Q: What does revPBE+D3(BJ) give for CdS (cadmium monosulfide) in #160?
A: The theoretical smallest valence-to-conduction band gap at the same k-point is 1.225 eV.
In experiments on CdS (greenockite, P63mc), the band gap is 2.4 eV.

Q: What does DFT (PBEsol) give for t-hafnium(IV) oxide?
A: The theoretical smallest valence-to-conduction band gap at the same k-point is 4.676 eV.
As measured, HfO2 (phase not stated) has a smallest direct gap of 5.9 eV.

Q: What does PBE0@PBE give for TaSbO$_5$ in #107?
A: The theoretical smallest valence-to-conduction band gap at the same k-point is 4.581 eV.

Q: What does HSE06 hybrid DFT give for TaNbV$_2$O$_{10}$ in #6 (-2.4% biaxial strain in the (100) plane)?
A: The theoretical smallest valence-to-conduction band gap at the same k-point is 3.694 eV.